| crystal | symmetry | system | theory | surface energy [J/m²] |
|---|---|---|---|---|
| 9R Li | R-3m | (0001) surface, 22.3 Å film | PBEsol | 0.55 |
| Au₃Hf₂ | P4/nmm, No. 129 | (100) facet, 5.3 Å slab | PET-OMat-S (machine-learned potential) | 1.79 |